According to r2SCAN, niobium manganese germanide (Nb₉Mn₄Ge) (space group I4/mcm, #140) has a n(Ge 4p) per atom summed over filled states of 2.9 and an occupied Ge 4p band center relative to the Fermi level of -3.81 eV.